Calculated properties

| Crystal | Symmetry | Method | Computed smallest direct band-gap energy Eg,dir [eV] |
|---|---|---|---|
| CdZn3Ge4N8 | P1 | HSE06 | 2.99 |